mBEEF predicts that Heusler ScPd2Al(110) (Fm-3m, cubic) (11.1 Å thick film) has an E_vac − EF of 4.05 eV.

hybrid DFT (HSE06) predicts that a neutral O vacancy (6-fold site) in Mg6MnO8 (Fm-3m, cubic) (30-atom cell, chemical potentials of the pure elements) has a formation energy of 7.02 eV.

hybrid DFT (HSE06) predicts that Ta3Co6AsP5 (P31c) (far pair) (remark: doubtful: it includes the strain energy of another functional's geometry) has a defect–defect interaction energy (negative if attractive) of -0.039 eV.

r2SCAN+rVV10 gives a substitutional P impurity at the Te site (site 1 of 2) in W3Se2Te4 (P-6m2, hexagonal) (1/16 substitution) a lattice parameter along the a axis of 3.442 Å, a lattice constant c of 21.43 Å, a mean distance between the dopant and its 3 nearest neighbours of 2.389 Å and a change in average atomic volume of -1.042 %.

BEEF-vdW predicts that Cu2O(101) (P4_32_12, tetragonal) (3.5 Å thick film) (remark: doubtful: the cells may differ in a second way, such as a distortion that only some of them made, so their differences needn't come from the stated change) has a theoretical E_gap of 0.00 eV. Experiment gives bulk Cu2O (Pn-3m) a band gap of 2.0 eV (0 K).

LDA+SOC predicts that WAl5 (P6322) has a density of electronic states g(E) within roughly 0.4 eV on either side of the Fermi level of 0.175 states/eV per atom.

DFT (PBEsol) gives FeRhCo2(100) (I-4m2, tetragonal) (7.2 Å thick film) a density of electronic states g(E) within roughly 0.2 eV on either side of the Fermi level of 1.368 states/eV per atom, a spin polarization ratio near the Fermi energy of -38.95 % and a largest local magnetic moment (spin contribution) of 2.959 μ_B.

PBEsol+DMFT gives Cs2MgCrH6 (P-3m1, trigonal) a long-time d-shell moment in the paramagnet (maximum over sites) of 2.234 μ_B and a largest instantaneous d-shell magnetic moment of 2.516 μ_B.

DFT (PBEsol) gives a (010) thin film of Ca2VO4 (film thickness ~14 Å, plane indexed on the ordered lattice, Pb replacing the outermost Ca atoms) a magnetization M of 0.13 μ_B/atom.

r2SCAN+D3(BJ)-ATM predicts that a neutral Al vacancy (next to 4 P) in Ga3Al3P4As2 (Cm, monoclinic) (36 atoms per supercell) (remark: doubtful: the moment doesn't fit the electron count, so bands are partly filled on this k-mesh) has a total spin magnetic moment of the cell of 1.222 μ_B and a largest local magnetic moment (spin contribution) of 0.371 μ_B.

LAK predicts that WCoGe2Si2 (P4/mmm, tetragonal) has a density of electronic states g(E) within roughly 0.4 eV on either side of the Fermi level of 0.268 states/eV per atom.

r2SCAN+D3(BJ) gives a neutral S vacancy (site 7 of 7) in WMo3S7Te (Pm) (24-atom cell, from the pure elements) a formation energy of 3.54 eV.

hybrid DFT (HSE06) predicts that P substituting for O (next to 2 Ca and 4 Sr) in SrCaO2 (P4/mmm) (1 in 16) has a total spin magnetic moment of the cell of 1 μ_B and a largest local magnetic moment (spin contribution) of 0.578 μ_B.

HISS gives Sr5N2S2 (C2/m, monoclinic) a theoretical E_gap of 2.08 eV.

hybrid DFT (HSE06) gives the (110) surface of FeCo5 (P4/mmm) (10.4 Å film) (remark: doubtful: the run may have ended in a false, metastable or unconverged electronic or spin state) a density of electronic states g(E) within roughly 0.2 eV on either side of the Fermi level of 0.273 states/eV per atom and a spin polarization ratio near the Fermi energy of -31.67 %.

hybrid DFT (HSE06) gives a substitutional Pb impurity at the Co site in AuCoS2 (P6_3/mmc, hexagonal) (1/8 substitution) an energy of substitution of 3.49 eV.